DFT results

Task: estimate the MS-PBEl result for Pt_Rh⁰ in RhPtSi [F4̄3m] (48-atom simulation cell, with respect to the elemental phases) (remark: doubtful: it includes the strain energy of another functional's geometry).
Answer: defect formation energy -0.05 eV

Task: estimate the PET-OMAD-S (machine-learned potential) result for Cᵢ⁰ in LaPd₂GaGe [P4/nmm] (30-atom simulation cell, with respect to the elemental phases).
Answer: defect formation energy 2.28 eV

Task: estimate the DFT-r2SCAN result for Oᵢ⁰ in V₆RhCu [Pm3̄] (32-atom simulation cell, with respect to the elemental phases).
Answer: defect formation energy -1.63 eV

Q: What does DFT-r2SCAN give for Al_Rh⁰ in TiRh₄Zn₂Al [P4/mmm] (32-atom simulation cell, with respect to the elemental phases)?
A: The defect formation energy is 1.62 eV.